DFT results

Mg4RbPAs2 in P4/mmm
functional: AM05
wavenumber of the lowest-lying optical phonon at the Brillouin zone centre (negative if imaginary): 34.32 cm^-1

Zn5Hg3S6Te2 in P3m1
functional: Stillinger-Weber (force field)
wavenumber of the lowest-lying optical phonon at the Brillouin zone centre (negative if imaginary): 24.23 cm^-1

AlInSrF6 in P312
functional: GGA-PBEsol
wavenumber of the lowest-lying optical phonon at the Brillouin zone centre (negative if imaginary): -31.22 cm^-1

Bi2AuPt in P-3m1
functional: PET-OMat-S (machine-learned potential)
wavenumber of the lowest-lying optical phonon at the Brillouin zone centre (negative if imaginary): 58.45 cm^-1

C6H3F3 in C2/c, under an applied pressure of 4.5 GPa
functional: r2SCAN+D3(BJ)
wavenumber of the lowest-lying optical phonon at the Brillouin zone centre (negative if imaginary): 48.60 cm^-1

C6H7NO3 in P2_1/m, under an applied pressure of 6 GPa
functional: PET-OMAD-S+D3(BJ) (machine-learned potential)
wavenumber of the lowest-lying optical phonon at the Brillouin zone centre (negative if imaginary): -95.73 cm^-1

Cu2BaSe4 in I4_1/a
functional: MACE-MPA-0 (machine-learned potential)
wavenumber of the lowest-lying optical phonon at the Brillouin zone centre (negative if imaginary): 38.64 cm^-1

BiCu3 in I4/mmm
functional: PET-OMAD-S (machine-learned potential)
wavenumber of the lowest-lying optical phonon at the Brillouin zone centre (negative if imaginary): 43.14 cm^-1

CdZnRh8Mg6 in Cmmm
functional: MACE-MPA-0 (machine-learned potential)
wavenumber of the lowest-lying optical phonon at the Brillouin zone centre (negative if imaginary): 54.89 cm^-1

PbIrF6 in R-3
functional: SevenNet-l3i5 (machine-learned potential)
remark: doubtful: it relaxed to a cell whose proportions differ from the given one's by over 8%
wavenumber of the lowest-lying optical phonon at the Brillouin zone centre (negative if imaginary): 69.26 cm^-1

LiBGeO4 in I-4, (110) in-plane biaxial strain of -0.5%
functional: GGA-PBEsol
wavenumber of the lowest-lying optical phonon at the Brillouin zone centre (negative if imaginary): 230.2 cm^-1
mean clamped-ion dielectric constant: 3.057
n_avg (long-wavelength limit, mean over directions): 1.748
expt.: unstrained LiBGeO4 (I-4): refractive index = 1.6857 (at 589 nm, middle principal value)

TiV2CrN4 in Cmmm
functional: PET-OMat-S (machine-learned potential)
wavenumber of the lowest-lying optical phonon at the Brillouin zone centre (negative if imaginary): -79.55 cm^-1

VHfRu2N4 in R3m
functional: PET-OMat-S (machine-learned potential)
wavenumber of the lowest-lying optical phonon at the Brillouin zone centre (negative if imaginary): 54.57 cm^-1

InCuTe2 in Pmn2_1
functional: GGA-PBEsol
wavenumber of the lowest-lying optical phonon at the Brillouin zone centre (negative if imaginary): 35.44 cm^-1

UCdO4 in R-3m, +4.5% biaxial strain in the (0001) plane
functional: PBEsol+D3(BJ)
wavenumber of the lowest-lying optical phonon at the Brillouin zone centre (negative if imaginary): 87.66 cm^-1
mean clamped-ion dielectric constant: 7.062
n_avg (long-wavelength limit, mean over directions): 2.657
extraordinary minus ordinary refractive index: -0.292

tetragonal CHN in I4mm, at 2 GPa
functional: r2SCAN+D3(BJ)
wavenumber of the lowest-lying optical phonon at the Brillouin zone centre (negative if imaginary): 266.2 cm^-1